First-principles data

hexagonal YNi₄In₆(112̄0) surface (P6̄m2), spin-unpolarized; r2SCAN; surface energy: 1.03 J/m²
rhombohedral CsBiF₆(101̄0) surface (R3̄); r2SCAN; surface energy: 0.13 J/m²
monoclinic Hf₄NiGe₄(001) surface (C2/m), spin-unpolarized; PBEsol; surface energy: 1.81 J/m²
AuSi (Pnma), (101) surface; r2SCAN; surface energy: 0.74 J/m²
tetragonal Zr₄O₅N₂(101) surface (I4cm); r2SCAN; surface energy: 1.62 J/m²
orthorhombic Mn₁₁Pb₈(101) surface (Pnma); r2SCAN (remark: perhaps lowered by a distortion); surface energy: 0.72 J/m²
monoclinic Lu₂Zr₂O₇(021) surface (C2/m); r2SCAN; surface energy: 1.22 J/m²
trigonal Ru₂B(0001) surface (P3̄m1); r2SCAN; surface energy: 2.18 J/m²
trigonal Cu₅S₄(011̄2) surface (P3m1); r2SCAN; surface energy: 0.35 J/m²
orthorhombic Ti₃PN(130) surface (Cmcm); r2SCAN; surface energy: 1.59 J/m²
CaFe2O4-type BaGd₂O₄(001) surface; r2SCAN; surface energy: 0.85 J/m²
tetragonal Ti₃Rh₂Cd₃(001) surface (P4/mmm); r2SCAN (remark: perhaps lowered by a distortion); surface energy: 0.82 J/m²